First-principles data

[DFT-PBEsol] HfZr2TiO8 (Pm), +2.4% uniaxial strain along [100]: harmonic mean of the directional hole effective masses = 2.654 m₀, E(ε) − E(0) = 2.122 meV per atom, uniaxial stress (+ tensile, − compressive) = 1.506 GPa
[BLYP+U] Y₂TiSiO₇ (Cm, No. 8) (remark: doubtful): harmonic mean of the directional hole effective masses = 3.957 m₀
[RPBE] BaCaZr₂O₆ (Imm2, No. 44), constrained to the BaCaTi₂O₆ lattice (remark: doubtful): harmonic mean of the directional hole effective masses = 1.152 m₀
[DFT (LDA)] Sr₃ZrTi₂O₉ (P3̄m1, No. 164), -1.5% [0001] uniaxial strain: harmonic mean of the directional hole effective masses = 1.156 m₀, E(ε) − E(0) = 2.222 meV per atom, uniaxial stress (+ tensile, − compressive) = -3.694 GPa
[AM05] lead zirconate titanate 50/50 (P4/mmm, No. 123) (remark: doubtful): harmonic mean of the directional hole effective masses = 1.642 m₀
[GLLB-SC] Ga₃Al₃P₂As₄ (P3m1, No. 156), +3.38% shear, axes [11̄00] and [0001]: harmonic mean of the directional hole effective masses = 0.241 m₀
[LDA+U] TiO2 (P3221) (remark: doubtful): harmonic mean of the directional hole effective masses = 1.688 m₀; vs lab value: TiO2 (anatase, I41/amd): hole mass 0.8 m_e
[SCAN] GeSi₉ (R3m, No. 160): harmonic mean of the directional hole effective masses = 0.219 m₀
[PBEsol+D3(BJ)] montroydite (mercury oxide) (Pnma, No. 62), +1.5% shear, axes [001] and [100]: harmonic mean of the directional hole effective masses = 1.238 m₀
[PBE+D4] CuBeN (P21/c): harmonic mean of the directional hole effective masses = 1.296 m₀
[r2SCAN+rVV10] Pb₈SSe₄Te₃ (Pm, No. 6) (remark: doubtful): harmonic mean of the directional hole effective masses = 0.149 m₀
[DFT (LDA)] CaPbSe₂ (R3̄m, No. 166): harmonic mean of the directional hole effective masses = 0.241 m₀, VRH shear modulus G = 32.98 GPa, E_VRH = 83.22 GPa, elastic stiffness c11 = 97.44 GPa, elastic stiffness c12 = 29.90 GPa
[DFT-PBE] YSc₃Al₄N₈ (R3̄m, No. 166): harmonic mean of the directional hole effective masses = 0.467 m₀
[GLLB-SC] HfGe₂SiO₈ (Cmmm, No. 65): harmonic mean of the directional hole effective masses = 2.069 m₀
[DFT-PBEsol] MgZnO₂ (R3̄m, No. 166), (0001) biaxial strain, ε = +0.75%: harmonic mean of the directional hole effective masses = 1.181 m₀
[DFT-PBEsol] Sr₃TiO₅ (I4/mcm, No. 140) (remark: doubtful): harmonic mean of the directional hole effective masses = 1.544 m₀